CeAgCd2 (Fm-3m) by DFT (PBEsol) → unit-cell edge length a 7.073 Å, calculated density 8.876 g/cc, avg. NN distance r_NN 3.063 Å
triclinic C4H15B11Br6Sn (P-1) by PBEsol+D3(BJ) (remark: doubtful: it includes the strain energy of another functional's geometry) → ΔH_f -0.30 eV atom⁻¹
orthorhombic Cd1 S1 Se1 Sn1 (Pmm2), under an applied pressure of 8 GPa by rVV10 → volume per atom 21.8 Å³ per atom
orthorhombic Cu10 Ni5 Pt1 (Cmmm) by r2SCAN meta-GGA → volume per atom 11.4 Å³ per atom